First-principles data

When Y substituting for Pb (Y_Pb) in galena (PbS) is calculated with r2SCAN+rVV10, the Q_Bader(Y), q = +1 is 2.02 e.

When 2H-MoTe2 (P63/mmc) with Ta on 4.17% of the Mo sites (5.4×10²⁰ cm⁻³) (bulk layered crystal, periodic array of neutral dopants, at the undoped r2SCAN+rVV10 lattice, no spin-orbit coupling) is calculated with LAK on r2SCAN+rVV10 geometries (remark: not checked against measurements), the calculated undoped band-gap energy Eg0 is 0.942 eV.

We ran r2SCAN on a Nb–O defect pair (Nb_Hf–O_i) in monoclinic HfO2 (space group P21/c) (in its lowest form at each charge) (remark: not checked against measurements) and found that its Ω_rel for q = -1 with EF at the valence-band maximum is -0.8 Å3, its relaxation volume in charge state -1 with the Fermi level at the conduction band minimum is -1.7 Å3, its sensitivity of the defect formation energy to biaxial tensile strain in the (001) plane, charge state -1, electron chemical potential at the VBM is 97 meV/% and its formation energy strain slope, uniaxial tension ∥ [100], q = -1, EF − E_VBM = 0 is 43 meV/%.

We ran r2SCAN + T-matrix and Boltzmann transport on Rh substituting for Si (Rh_Si) in zinc-blende GeSi (ordered model, neutral, 1 unpaired electron, 1e20 defects/cm³) (remark: this method missed its lab check; leaves out scattering by the defect's spin or reorientation; rough, as its electronic state depends on the k-points; the real, disordered material conducts heat much less well) and found that its average phonon-defect scattering rate at 0.5 THz is 0.29 ns⁻¹, its average phonon-defect scattering rate at 1 THz is 11 ns⁻¹, its average phonon-defect scattering rate at 1.5 THz is 450 ns⁻¹, its average phonon-defect scattering rate at 2 THz is 110 ns⁻¹, its average phonon-defect scattering rate at 3 THz is 91 ns⁻¹ and its average phonon-defect scattering rate at 4 THz is 86 ns⁻¹.

When a surface Ti atom (bonded to 5 N, and to C of the adsorbate; level with the adsorbate-free surface's top heavy atom; one of 2 alike) beside reacted NiCp2 (split into C5H5Ni (on N) and C5H5 (on Ti)) on clean (100) surface of TiN (coverage 0.86 per nm²) is calculated with r2SCAN ΔSCF on r2SCAN+rVV10 geometries (remark: its lab check passed, but had no case like this; other products may be lower), the binding energy offset of the titanium 2p3/2 photoemission peak from the substrate's own peak is 0.22 eV, the initial-state part of BE(Ti 2p3/2) − BE(substrate Ti 2p3/2) is 0.33 eV and the final-state component of the Ti 2p3/2 CLS (referenced to the substrate line) is -0.11 eV.

We ran r2SCAN on r2SCAN+rVV10 geometries on a surface Pt atom (bonded to 9 Pt, and to C of the adsorbate; 0.2 Å above the adsorbate-free surface's top heavy atom; Pt-Pt 2.73 to 2.96 Å, Pt-adsorbate C 2.05 Å; one of 4 alike) beside reacted Mo(CO)6 (split into C5MoO5 (on Pt) and CO (on Pt)) on bare Pt(111) (coverage 0.94 per nm²) (remark: other products may be lower) and found that its Bader charge on Pt in the ground state is 0.05 e, its Bader charge on core-ionised Pt, counting the hole's positive charge is 0.11 e and its spread of the Pt 4f7/2 initial-state shifts across like atoms (highest minus lowest) is 0.19 eV.

When Ti on Al's site next to Zn on Al's site in wurtzite AlN (space group P63mc) (charge -1, spin 1/2, about Cs symmetry, nucleus: Ti with 4 N at 1.90 to 2.10 Å, part of the defect and with the most spin) is calculated with HSE06, the N↑ − N↓ in the atom's Voronoi cell is 0.878 electrons, the site-projected net spin of s character (PAW sphere) is 0.007 electrons, the p contribution to the site's PAW-sphere spin magnetisation is 0.006 electrons and the d contribution to the site's PAW-sphere spin magnetisation is 0.828 electrons.

When an O atom (in C3NiO3; bonded to C, and to W of the surface; one of 2 alike) of the adsorbed product of the step Ni(CO)4 → Ni(CO)3* + CO* on uncovered (110) face of tungsten (coverage 0.88 per nm²) is calculated with r2SCAN ΔSCF on r2SCAN+rVV10 geometries (remark: its lab check passed, but had no case like this; the product may have lower forms), the binding energy of the O 1s photoemission line (zero at the Fermi level, calibrated using one measured line) is 530.68 eV.

We ran r2SCAN on an O atom (bonded to 3 In; 3.93 Å from the defect) at interstitial H (charge -1; as H on metal; nearest metals In at 1.8 Å, In at 2.0 Å, In at 2.1 Å, Ga at 3.2 Å and In at 3.5 Å) in amorphous indium gallium oxide with an atomic In:Ga ratio of 2:1 (remark: such values missed their lab check; a learned potential made the glass; usually not the lowest form at this charge) and found that its ¹⁷O C_Q is 5.26 MHz and its quadrupolar asymmetry parameter ηQ is 0.66.

We ran LAK on r2SCAN geometries on a Ga atom (bonded to 5 O; 3.26 Å from the defect) at interstitial H (charge -1; as H on metal; nearest metals Ga at 1.6 Å, Zn at 1.8 Å, Ga at 3.1 Å, In at 3.2 Å and Ga at 3.3 Å) in amorphous multicomponent oxide with In, Ga and Zn cations in a mole ratio of 1:3:2 (remark: such values missed their lab check; a learned potential made the glass; usually not the lowest form at this charge; the sign means little, as η is near 1) and found that its C_Q (e²qQ/h) of ⁷¹Ga is -19.1 MHz.

When O diffusion along the coincidence interface of Rh(111) with Si-terminated 3C-SiC(111) (matched at 4:3 surface cells, rotated by 30°, SiC strained by 0.7% and 0.7%) is calculated with PBEsol (remark: the same calculation in r2SCAN missed its lab check; an idealized interface), the Q ∥ [-101] (incl. any defect formation) is 1.48 eV, the Q ∥ [1-21] (incl. any defect formation) is 1.48 eV, the change in diffusion activation energy from bulk to boundary (direction of lowest activation energy) is 0.00 eV and the effective boundary activation energy with segregation, Qgb + E_seg, minus the bulk activation energy (lowest-Q direction) is -1.74 eV.

We ran HSE06 on V_O + N near the Al2O3/Al0.25Ga0.75N(0001) interface (1.1 Å into the amorphous Al2O3 from interface 2, the N face, (000-1), of Al0.25Ga0.75N against Al2O3) (remark: one site in one model) and found that its total spin magnetization in charge state +1 is 0.00 Bohr magnetons, its d(N–N), shortest bond of the N atom, q = +1 is 1.594 Å and its q_IAO(N), charge state +1 is -0.73 e.